DFT results

## amorphous oxide of Ga and Zn in the atomic ratio 1:2, O atom (bonded to 3 Zn; to 4 Zn without the defect; 3.69 Å from the defect) at an O vacancy (charge 0; the missing O was bonded to 1 Ga and 2 Zn; nearest metals Zn at 1.6 Å, Zn at 1.6 Å, Ga at 1.6 Å, Zn at 3.3 Å and Zn at 3.4 Å)
LAK on r2SCAN geometries results
remark: such values missed their lab check; a learned potential made the glass
quadrupole coupling C_Q of ¹⁷O: 2.89 MHz

## amorphous oxide of In and Zn in the atomic ratio 1:2, O atom (bonded to 2 In and 2 Zn; 3.68 Å from the defect) at interstitial H (charge -1; as a hydroxyl; nearest metals Zn at 2.5 Å, Zn at 2.6 Å, Zn at 2.6 Å, In at 2.7 Å and In at 2.7 Å)
LAK on r2SCAN geometries results
remark: such values missed their lab check; a learned potential made the glass; it may ionize in a larger cell; metals trap two of the electrons, and in HSE06 such forms are almost never as stable as charge +1; includes a lasting rearrangement of the glass
quadrupole coupling C_Q of ¹⁷O: -1.73 MHz

## In-Ga-Zn oxide (amorphous, 1:4:1 metal atomic ratio), O atom (bonded to 3 Ga; 3.75 Å from the defect) at an O vacancy (charge +2; the missing O was bonded to 3 Ga; nearest metals Ga at 2.4 Å, Ga at 2.7 Å, Ga at 2.9 Å, Ga at 3.3 Å and Ga at 3.5 Å)
r2SCAN meta-GGA results
remark: such values missed their lab check; a learned potential made the glass
quadrupole coupling C_Q of ¹⁷O: 6.12 MHz
field-gradient asymmetry η: 0.23

## amorphous In-Ga-Zn oxide (In:Ga:Zn = 2:1:1), O atom (bonded to 2 In and 2 Zn; 2.68 Å from the defect) at an O vacancy (charge 0; the missing O was bonded to 2 In, 1 Ga and 1 Zn; nearest metals Ga at 2.2 Å, Zn at 2.2 Å, In at 2.3 Å, In at 2.6 Å and In at 3.0 Å)
LAK on r2SCAN geometries results
remark: such values missed their lab check; a learned potential made the glass; includes a lasting rearrangement of the glass
quadrupole coupling C_Q of ¹⁷O: 2.22 MHz

## amorphous Ga-Zn oxide (Ga:Zn = 1:1), O atom (bonded to 1 Ga and 3 Zn; 2.75 Å from the defect) at an O vacancy with one H 2.2 Å away (charge -1; as H on metal; the missing O was bonded to 1 Ga and 3 Zn; the metals nearest to the vacant site are Ga at 1.5 Å, Zn at 1.7 Å, Zn at 1.8 Å, Zn at 2.0 Å and Ga at 3.3 Å)
HSE06 on r2SCAN geometries results
remark: such values missed their lab check; a learned potential made the glass; metals trap two of the electrons
quadrupole coupling C_Q of ¹⁷O: 2.23 MHz

## amorphous oxide of Ga and Zn in the atomic ratio 5:1, O atom (bonded to 2 Ga and 1 Zn; 2.16 Å from the defect) at interstitial H (charge +1; as a hydroxyl; nearest metals Ga at 2.4 Å, Ga at 2.5 Å, Ga at 2.9 Å, Ga at 3.1 Å and Zn at 3.3 Å)
LAK on r2SCAN geometries results
remark: such values missed their lab check; a learned potential made the glass
quadrupole coupling C_Q of ¹⁷O: -4.51 MHz

## amorphous oxide of In and Zn in the atomic ratio 5:1, O atom (bonded to 3 In and 1 Zn at 2.10 to 2.18 Å), defect-free, quenched sample 7
r2SCAN meta-GGA results
remark: such values missed their lab check; a learned potential made the glass
quadrupole coupling C_Q of ¹⁷O: -2.32 MHz
field-gradient asymmetry η: 0.86

## amorphous oxide of In and Ga in the atomic ratio 1:2, O atom (bonded to 3 In at 2.04 to 2.30 Å), defect-free, quenched sample 6
HSE06 on r2SCAN geometries results
remark: such values missed their lab check; a learned potential made the glass
quadrupole coupling C_Q of ¹⁷O: 6.08 MHz